First-principles data

## Rb2CeAcSe4 [P2/m]
r²SCAN+rVV10 results
sizes of spin moments (with spin-orbit coupling, Ce): 1.01 μB

## HgFeO3 (mercury iron oxide) [P2_1/m]
HSE results
calculated least direct gap: 0.17 eV

## CsNa2Cl3·2H2O [C2/c]
r²SCAN + SOC results
valence spin splitting: 0.00 meV
valence spin splitting coefficient α: 0.00 eV Å
conduction spin splitting: 0.00 meV
conduction spin splitting coefficient α: 0.00 eV Å

## ZnMn2GaO6 (zinc manganese gallium oxide) [P1]
r²SCAN+U results
mean electron mass: 1.20 electron masses